Crystal & Case & Theory & Remark & Increase in resistance-area product over the clean boundary [fΩ m²] & RA [fΩ m²] & Average electron reflection coefficient [%] & Landauer–Büttiker conductance per unit area [×10¹⁵ S/m²] \\
\hline
Ta-doped Σ3 (111)[1-10] coherent twin grain boundary of fcc Rh & Rh-site substitution, solute areal density 1.33 nm⁻² & r²SCAN + Landauer transport & this method missed its lab check on pure metals' clean boundaries; may not be converged & 0.0682 & 0.142 & 23.9 & 1.684 \\
Sn-doped Σ3 (111)[1-10] coherent twin grain boundary of fcc Ir & Ir-site substitution, solute areal density 5.21 nm⁻² & PBEsol with spin–orbit coupling + Landauer transport & the same calculation in r2SCAN missed its lab check on pure metals' clean boundaries; may not be converged & 0.444 & 0.582 & 51.4 & 0.8839 \\
Ta at the (310)[001] Σ5 STGB of bcc W & W-site substitution, solute areal density 1.26 nm⁻² & PBEsol + Landauer transport & the same calculation in r2SCAN missed its lab check on pure metals' clean boundaries; may not be converged & 0.040 & 1.07 & 50.5 & 0.4713 \\
Ti solute at the fcc Cu Σ5 (001) twist boundary & Cu-site substitution, solute areal density 1.56 nm⁻² & LDA + Landauer transport & the same calculation in r2SCAN missed its lab check on pure metals' clean boundaries; what a magnetic solute adds depends strongly on the functional; the functionals differ on the solute's moment; may not be converged; its magnetic state is unsure & 0.261 & 0.421 & 31.9 & 0.7567 \\
bcc-Mo Σ17(530)[001] STGB (solute: F) & interstitial dopant, areal concentration 1.15×10¹⁸ m⁻² & r²SCAN + Landauer transport & this method missed its lab check on pure metals' clean boundaries; may not be converged & 0.080 & 0.940 & 52.9 & 0.5632 \\